fcc aluminum (001) surface, 14.1 Å film by DFT-PBEsol => surface energy 1.16 J/m^2 [measured: Al (fcc, Fm-3m): mean surface energy 1.14 J/m²]
Cd4 S2 Se1 Te1 in Pmm2 by Stillinger-Weber (force field) => incompressibility 54 GPa
NbMoS4 in P-6m2, Re substituting for Mo, under +3% of biaxial strain in the (0001) plane, 1 in 4 by GFN1-xTB (tight binding) (remark: doubtful: it relaxed to a cell whose proportions differ from the given one's by over 8%) => electronic density of states near the Fermi level (within about 0.4 eV) 0.626 states/eV per atom
ordered Sc0.5In0.5N in P4/mmm by DFT-HSE06 => calculated VBM–CBM gap 1.70 eV
ordered Al0.5Ga0.5P in P-4m2, neutral Ga vacancy (V_Ga), 32-atom cell, from the pure elements by PET-OMat-S (machine-learned potential) => ΔE_f 4.62 eV
Mg5Au in R32, neutral Au-on-Mg antisite (next to 3 Au and 9 Mg), 24-atom cell by DFT-r2SCAN => mean radial displacement of the defect's first coordination shell (positive outward) -0.038 Å, maximum host-atom displacement 0.284 Å
cubic cesium zirconium iodide (111) surface, 6.7 Å film by HSE06@PBE => IP 6.28 eV
S in P3121, Bi substituting for S, 1 in 27 by DFT-PBE => doped-site bond distance d_avg, averaged over the 2 nearest neighbours 2.568 Å, atomic volume change ΔΩ/Ω_0 3.338 %